Calculated properties

At the HSE06-D3(BJ) on r2SCAN+rVV10 geometries level, one Ne atom on free-standing monolayer 1H-MoS$_2$ with two S vacancies, one in each face and as close as they can be (remark: r2SCAN+rVV10 missed its lab check on the few such cases measured; bonds of the sheet break open; partly strain, at r2SCAN+rVV10's lattice constant) shows a transition-state energy E$_{TS}$ for crossing the membrane, relative to the free gas of 5.49 eV.
According to r2SCAN+rVV10, one N2 molecule on free-standing pristine graphene (remark: r2SCAN+rVV10 missed its lab check on the few such cases measured; bonds of the sheet break open; one such state, which may not be the lowest) has a ΔE$_{chem}$ vs free gas of 6.57 eV.
According to RPBE-D3(0) on r2SCAN+rVV10 geometries, one H2 molecule on free-standing pristine monolayer 1H-MoS2 (remark: r2SCAN+rVV10 missed its lab check on the few such cases measured; the gas bonds to the opening on its way, and may stay there; the molecule splits and forms again on the way; partly strain, at r2SCAN+rVV10's lattice constant) has a transition-state energy E$_{TS}$ for crossing the membrane, relative to the free gas of 4.34 eV.
According to RPBE-D3(0) on r2SCAN+rVV10 geometries, one He atom on free-standing graphene with a divacancy rebuilt as three pentagons and three heptagons (remark: r2SCAN+rVV10 missed its lab check on the few such cases measured; partly strain, at r2SCAN+rVV10's lattice constant) has a transition-state energy E$_{TS}$ for crossing the membrane, relative to the free gas of 5.09 eV and an activation barrier E$_a$ for the physisorbed species to penetrate the sheet of 5.12 eV.
According to RPBE-D3(0) on r2SCAN+rVV10 geometries, an isolated CO$_2$ molecule on free-standing 1L h-BN with an 16-atom pyrene-type pore whose 10 rim atoms are each bonded to one H (relaxed defect asymmetric between its two sides, one designated the upper) (remark: r2SCAN+rVV10 missed its lab check on the few such cases measured; partly strain, at r2SCAN+rVV10's lattice constant; only a gas that has settled in a well meets a barrier) has a transition-state energy E$_{TS}$ for crossing the membrane, relative to the free gas of -0.214 eV.
At the r2SCAN+rVV10 level, one He atom on free-standing monolayer 1H-MoS2 with a vacancy of one Mo and three of its S neighbours (cut from the upper face) (remark: r2SCAN+rVV10 missed its lab check on the few such cases measured; the defect has reconstructed, with an atom moved to another site) shows a transition-state energy E$_{TS}$ for crossing the membrane, relative to the free gas of 2.04 eV, a physisorption energy on the upper side, negative if bound of -0.020 eV and a barrier to pass through the sheet from the upper-side physisorption well of 2.06 eV.
At the r2SCAN+rVV10 level, one He atom on free-standing monolayer 1H-MoSe2 with O in place of one Se of the upper face (remark: r2SCAN+rVV10 missed its lab check on the few such cases measured) shows a transition-state energy E$_{TS}$ for crossing the membrane, relative to the free gas of 4.76 eV, a physisorption energy on the upper side, negative if bound of -0.022 eV and a barrier to pass through the sheet from the upper-side physisorption well of 4.78 eV.